Simulation summary

compound, case, functional, remark, quadrupole coupling eQVzz/h of ⁵⁵Mn [MHz], field-gradient asymmetry η
wurtzite gallium(III) nitride, "defect pair of Cd on the Ga site and Mn on the Ga site, charge 0, spin 3/2, about Cs symmetry, nucleus: Mn with 4 N at 1.79 to 1.94 Å, part of the defect and with the most spin", DFT-HSE06, "not checked against measurements; the sign means little, as η is near 1", 71.9, 0.90
diamond cubic silicon, "defect pair of a substitutional Au dopant and a Mn interstitial defect, charge -1, spin 5/2, about C3v symmetry, nucleus: Mn with 9 Si at 2.50 to 2.76 Å and 1 Au at 2.52 Å, part of the defect and with the most spin", DFT-HSE06, not checked against measurements; sensitive to the k-mesh, -32.3, 0.00